formula	case	functional	remark	result
6-layer WS2 in AbA BcB CaC BcB CaC AbA stacking	stacking listed bottom to top, anions in uppercase	rev-vdW-DF2	not checked against measurements; this method probably binds layers somewhat too strongly	interlayer binding energy Eb per interface 22.58 meV/Å²
5-layer stack of InSe in AbbA BccB CaaC BccB CaaC stacking	stacking listed bottom to top, anions in uppercase	LDA	not checked against measurements; the LDA lacks long-range dispersion	interlayer binding energy Eb per interface 10.19 meV/Å²
parallel bilayer of CdBr2 sliding from AbC AbC to AbC BcA stacking	stacking listed bottom to top, anions in uppercase	rev-vdW-DF2	not checked against measurements; sensitive to the choice of valence shells	interlayer binding energy (AbC AbC stacking) 12.36 meV/Å²; energy barrier for sliding out of AbC AbC stacking 14.51 meV per unit cell; sliding energy barrier per unit area, starting from AbC AbC stacking 1.058 meV/Å²; sliding barrier out of AbC BcA stacking 12.22 meV per unit cell; peak sliding shear stress from the AbC AbC stacking configuration 225 MPa
SnSSe (Se-Sn-S from the bottom) on ZrS2 bilayer sliding from AbC AbC to AbC BcA stacking	sites labeled bottom to top, uppercase for anions and lowercase for cations, strained to the same lattice parameter	rev-vdW-DF2	not checked against measurements; sensitive to the choice of valence shells	interlayer binding energy (AbC AbC stacking) 18.44 meV/Å²; energy barrier for sliding out of AbC AbC stacking 22.12 meV per unit cell; sliding energy barrier per unit area, starting from AbC AbC stacking 1.860 meV/Å²; sliding barrier out of AbC BcA stacking 4.86 meV per unit cell; peak sliding shear stress from the AbC AbC stacking configuration 356 MPa
bilayer of GaSe-type Ga2SeTe (Se-Ga-Ga-Te from the bottom) on ZrSe2 sliding from AbC AccA to AbC BaaB stacking	sites labeled bottom to top, uppercase for anions and lowercase for cations, strained to the same lattice parameter	LDA	not checked against measurements; rough, as the gap is nearly or fully closed; the LDA lacks long-range dispersion	interlayer binding energy (in AbC AccA stacking) 11.50 meV/Å²
4-layer stack of MoSi2N4 in AbBcBbA BcCaCcB AbBcBbA BcCaCcB stacking	stacking listed bottom to top, anions in uppercase	rev-vdW-DF2	not checked against measurements; this method probably binds layers somewhat too strongly	interlayer binding energy Eb per interface 22.92 meV/Å²
8-layer stack of BN in Ab Bc Ca Ab Bc Ca Ab Bc stacking	stacking listed bottom to top, anions in uppercase	optB86b-vdW	not checked against measurements; this method probably binds layers somewhat too strongly	interlayer binding energy Eb per interface 25.78 meV/Å²
a bilayer of GaSe-type In2SSe (S-In-In-Se from the bottom) on InSe sliding from AbbA BaaB to AbbA CbbC stacking	sites lettered from the bottom, anions in capitals, strained to a common lattice	LDA	not checked against measurements; the LDA lacks long-range dispersion	interlayer binding energy (in AbbA CbbC stacking) 10.19 meV/Å²